gaseous TaCl3(OiPr)2⁺, doublet, cation of: trichlorodiisopropoxotantalum | ωB97X-D3(BJ) | Hirshfeld charge q(Ta): 0.77 e | min. signed Hirshfeld charge on one Cl atom: -0.09 e | Hirshfeld charge of the most positive chlorine atom: 0.06 e | least positive Hirshfeld charge on one isopropoxo ligand: 0.09 e | most positive Hirshfeld charge on one isopropoxo ligand: 0.12 e | Hirshfeld spin on Ta: 0.01